DFT results

r2SCAN run on NiFe, (101)-cut slab, ~10 Å thick ({111} of the parent cubic lattice), outermost Fe replaced by Ru finished: magnetic moment = 1.41 μB/atom
r2SCAN run on rock-salt CdO, point defect Cuᵢ×, O-rich case, periodic cell with 32 atoms finished: formation energy = 3.01 eV
HSE06 run on InAlO₃ (#12), (100) surface, 12.8-Å-thick slab finished: computed smallest direct gap = 3.992 eV
PBEsol run on ZnIn₂ (#140), point defect Cd_Zn, 12.5% Cd doping finished: change in volume per atom = 1.887 %
rev-vdW-DF2 run on ordered Mo₀.₅W₀.₅Te₂ (#12), two-dimensional crystal, thickness 1 layer finished: electron affinity = 3.89 eV
PBE run on Cd3S2Se (P3m1) finished: lattice constant a = 4.248 Å, lattice constant c = 20.79 Å
PBE run on ordered BiSbS₁.₅Te₁.₅, two-dimensional crystal finished: electron affinity = 4.76 eV
LDA run on Ti2CoCu (P21/m), (010) surface, 9.0 Å film finished: density of states within about 0.2 eV of the Fermi level = 0.994 states/eV per atom